Computed values

Formula  Symmetry  Functional  Volume [Å³/atom]
CdCo₆Mn₅  Cmmm  PBEsol  11.5